When Si–O bond cleavage in the silicon oxynitride cluster model Si(NH2)(OH)2-OSiH3 by H3PO4 together with H3O⁺ in aqueous solution (explicit solvation by 3 extra waters, 1 molar etchant in preassociated form, associative channel) is calculated with B3LYP-D4/C-PCM (remark: this method missed its lab check; B3LYP-D4 and ωB97M-V disagree, so the saddle may be misplaced), the free energy difference at 25 °C between the two points that fix the ωB97M-V barrier (upper minus lower) is 79.3 kJ/mol.
We ran B3LYP-D4/C-PCM on the Si-O hydrolysis step in acidic wet etching of SiGe (modeled by the Si(GeH3)3-OH cluster) with aqueous H3O⁺ (explicit solvation by 3 further H2O, 1 mol dm⁻³ etchant, by an associative mechanism) (remark: this method missed its lab check; probably too high, as the hydronium must stay beside the bond) and found that its free energy difference at 25 °C between the two points that fix the ωB97M-V barrier (upper minus lower) is 71.1 kJ/mol.